DFT results

With DFT (r2SCAN), we obtain for monoclinic VFeAs₂ in P2₁/m a net magnetic moment of 0.0 μB/atom.

With DFT (r2SCAN), we obtain for AcNiAl in P-62m a net magnetic moment of 0.0 μB/atom.

With DFT (PBE), we obtain for L12 NbZn₃ a net magnetic moment of 0.0 μB/atom.

With r2SCAN+rVV10, we obtain for zinc-blende InAs in F-43m a net magnetic moment of 0.0 μB/atom.